Computed values

alluaudite-type KCu4(AsO4)3; r²SCAN; V/N 12.4 Å^3/atom
Na6BaHg2 (space group P4/mmm); r²SCAN; V/N 34.2 Å^3/atom
CaEu(CN2)Br2 (space group Cm); r²SCAN; V/N 21.3 Å^3/atom
EuCu6P2 (space group P4/mmm); r²SCAN; V/N 14.5 Å^3/atom